First-principles data

BaTe2 (barium telluride) (I4/mcm, No. 140)
functional: r2SCAN+rVV10
shear modulus: 18.0 GPa
Young's modulus: 45.8 GPa
Poisson ratio: 0.27
density: 5.63 g/cm³
hydrostatic bulk modulus: 33.1 GPa
universal anisotropy index: 0.76

PtSi (platinum silicide) (P63/mmc, No. 194)
functional: r²SCAN
states at Fermi level with spin-orbit coupling: 0.31 per eV per atom
cohesive energy with spin-orbit coupling: 5.47 eV/atom

AgVI4 (silver vanadium iodide) (C2/m, No. 12)
functional: HSE06
calculated least direct gap: 0.45 eV

HfTa4Nb2 (Ama2)
functional: r²SCAN
resistivity times mean free path along worst axis: 29.8 ×10⁻¹⁶ Ω m²

VNiPd2As2 (vanadium nickel palladium arsenide) (Pmc21, No. 26)
functional: r²SCAN
calculated band gap: 0.00 eV

HfNiC (hafnium nickel carbide) (P-62m, No. 189)
functional: r²SCAN
mean interband ε2 from 800 to 2500 nm: 28

La3ZnSi (lanthanum zinc silicide) (P-1, No. 2)
functional: r²SCAN
remark: metallic, and in good metals electrons carry most of the heat
bulk over shear modulus: 2.94
longitudinal sound speed: 3.04 km/s
transverse sound speed: 1.47 km/s
mean sound speed: 1.65 km/s
Debye temperature: 159 K
minimum lattice thermal conductivity: 0.35 W/(m K)

C8H7BaNO5 (P-1, No. 2)
functional: r2SCAN+rVV10
quadrupole coupling size (N): 3.99 MHz
highest NQR line (N): 3.34 MHz